Calculated properties

Compound; Symmetry; Case; Method; Remark; Result
GaAlSb2; P-4m2; Cu on Al's site, an ordered alloy; r2SCAN+rVV10; this charge state isn't settled; Bader charge of the Cu atom in charge state 0 -0.01 e
antimonselite (antimony triselenide); -; Cu interstitial (Cu_i); r2SCAN+rVV10; -; "Bader charge of the Cu atom in charge state +3 0.45 e; Bader charge of the Cu atom in charge state +1 0.36 e; Bader charge of the Cu atom in charge state -1 0.29 e"